Within HSEsol, GdIn3 (Pm-3m) is found to have a mean atomic volume of 24.1 Å^3/atom.